Calculated properties

Q: What does r²SCAN give for monoclinic Sc2InAlGaN5 in C2/m (remark: doubtful: it includes the strain energy of another functional's geometry)?
A: The excess enthalpy over a mechanical mixture of R-3m Sc2InAl2N5 and R-3m Sc2InGa2N5 is 3.627 meV atom⁻¹.